Calculated properties

| compound | space group | system | theory | remark | result |
|---|---|---|---|---|---|
| Hf2TaNbCr2N6 | C2, #5 | - | HISS | doubtful | volume 11 Å³/atom |
| Cr4GeC2As | P-6m2 | (11-20) surface, 7.3 Å film | DFT-HSE06 | - | density of states within about 0.2 eV of the Fermi level 0.198 states/eV per atom; spin polarisation near the Fermi level 8.92 %; largest spin moment on one atom 2.553 μB |
| YIrPtSi2 | P4/nmm, #129 | - | PET-MAD-S 1.6 (machine-learned potential) | - | elastic constant C44 50.61 GPa; Poisson's ratio (Hill average) 0.322; longitudinal speed of sound in a polycrystal 4.713 km/s; transverse speed of sound in a polycrystal 2.416 km/s; elastic Debye temperature 314.6 K |
| MgIn2 | C2/c, #15 | - | DFT-PBEsol | - | energy of formation -0.1 eV/atom |
| GeAs2Te4 | R-3m, #166 | sheet, 2 ML | DFT (LDA) | - | theoretical smallest direct gap 0.432 eV |
| Cr6PdRh | Pm-3, #200 | - | revTPSS | doubtful: it includes the strain energy of another functional's geometry | energy of mixing from Cr3Rh and Cr3Pd in the Pm-3n structure 0.801 meV/atom |
| ordered Ga0.375Al0.625As | Cm, #8 | neutral Ga self-interstitial (Ga_i), 64-atom supercell, referenced to the pure elements | DFT (LDA) | doubtful: it includes the strain energy of another functional's geometry | defect formation energy 2.2 eV |
| ZrCu2Zn | Fm-3m | - | DFT-r2SCAN | - | density of states within about 0.2 eV of the Fermi level 0.312 states/eV per atom; mean Fermi velocity 5.940 10⁵ m/s |
| MgMo2Si2 | P4/mbm, #127 | (100) surface plane, 13.2 Å thin film | HSEsol | doubtful: it includes the strain energy of another functional's geometry | surface energy 3.0 J/m2 |
| PbCdSn2S4 | Pm, #6 | sheet, 2 ML | DFT-HSE06 | doubtful | electron affinity 2.8 eV |
| Np | P4/nmm, #129 | (100) surface plane, 6.8 Å thin film | r2SCAN+SOC | - | work function 3.6 eV |
| Ta2Sn2S7Se | P3m1, #156 | neutral S on the Sn site (SSn) (site 2 of 2), 48 atoms/cell | HSEsol | - | density of states within about 0.4 eV of the Fermi level 0.243 states/eV per atom |
| Ni7PdCu4Sn4 | Pmmm, #47 | - | DFT (LDA) | - | density of states within about 0.4 eV of the Fermi level 0.564 states/eV per atom |
| MgNiO3 | Pnma, #62 | (001) surface plane, 4.9 Å thin film | DFT-HSE06 | - | theoretical band gap 1.6 eV |
| ScHfZn2 | Fm-3m, #225 | - | DFT (LDA) | doubtful: it includes the strain energy of another functional's geometry | energy of formation -0.2 eV/atom |
| BaCuCrTe3 | P21/m, #11 | neutral Te self-interstitial (Te_i), 24 atoms/cell | r2SCAN+rVV10 | - | theoretical gap between filled and empty levels 0.182 eV |